Calculations on the (Fe_{Ga} + P_{N}) complex in α-gallium nitride (charge 0, spin 5/2, about C3v symmetry, nucleus: Ga with 4 N at 1.96 to 1.97 Å, 5.54 Å from the atom with the most spin) with r2SCAN on HSE06 geometries yield a CQ(⁶⁹Ga) of 5.18 MHz and a spin density integrated over the atom's Voronoi cell of 0.003 electrons.